Simulation summary

crystal; space group; system; functional; result
tetragonal RuMnCaGe2(100) surface; #119; film thickness 4.0 Å; DFT-HSE06; "near-Fermi-level density of states (DOS, window half-width ≈ 0.2 eV) 0.372 states/eV per atom; spin polarization ratio near the Fermi energy 29.75 %; maximum site-projected spin moment 4.139 μB"
tetragonal Zn4Pd2Y(100) surface; #136; film thickness 11.0 Å; DFT (LDA); near-Fermi-level density of states (DOS, window half-width ≈ 0.2 eV) 0.483 states/eV per atom
tetragonal Pt3Co2(110) surface; #139; film thickness 3.8 Å; HSE12s; "near-Fermi-level density of states (DOS, window half-width ≈ 0.2 eV) 0.370 states/eV per atom; spin polarization ratio near the Fermi energy -26.37 %; maximum site-projected spin moment 2.627 μB"
tetragonal Ga3PdIr2(110) surface; #123; film thickness 6.2 Å; HISS; near-Fermi-level density of states (DOS, window half-width ≈ 0.2 eV) 0.365 states/eV per atom
L21 GaNi2V; -; -; mBEEF; "near-Fermi-level density of states (DOS, window half-width ≈ 0.2 eV) 0.728 states/eV per atom; avg. Fermi velocity vF 2.873 10⁵ m/s"
tetragonal Pd4RuTi3(110) surface; #123; film thickness 11.2 Å; r2SCAN+D3(BJ); near-Fermi-level density of states (DOS, window half-width ≈ 0.2 eV) 0.668 states/eV per atom
tetragonal Mg3CaSr2(110) surface; #123; film thickness 5.7 Å; r2SCAN+rVV10; near-Fermi-level density of states (DOS, window half-width ≈ 0.2 eV) 0.927 states/eV per atom
Pd3ScCa2; -; film with its surfaces parallel to the (101) planes, ~10 Å thick, indexed on the ordered crystal's axes, outermost Ca replaced by La; DFT-PBEsol; near-Fermi-level density of states (DOS, window half-width ≈ 0.2 eV) 0.711 states/eV per atom